When the reaction [C2F3O2]* + Mo(CO)6 → [C2F3O2]Mo(CO)5* + CO at a full inhibitor layer of CF3COOH (bound by CF3COOH + OH* → C2O2F3* + H2O; 3.4 per nm²), less one molecule per cell, on a-SiO2 slab with 4.1 surface OH per nm² (1.45 nm² supercell) is calculated with optB88-vdW//r²SCAN+rVV10 (remark: not checked against measurements; an unconfirmed saddle; one patch of a glass that a learned potential made; the slab has a lower form), the saddle-point energy relative to the isolated reactants is 0.68 eV and the barrier height measured from the adsorbed state is 1.50 eV.